Simulation summary

[HSE06] GaN, iridium interstitial (Ir_i), charge +2, spin 1/2, about Cs symmetry, nucleus: Ga with 4 N at 1.90 to 1.92 Å, 3.49 Å from the atom with the most spin (remark: this charge is never the stable one): nuclear quadrupole coupling constant (NQCC) of gallium-69 = 26.4 MHz, nuclear quadrupole coupling asymmetry η = 0.26, ∫(ρ↑ − ρ↓) dV over the atom's Voronoi cell = 0.012 electrons, PAW-sphere p spin population of the atom = 0.005 electrons, d-orbital spin population in the atom's PAW sphere = 0.006 electrons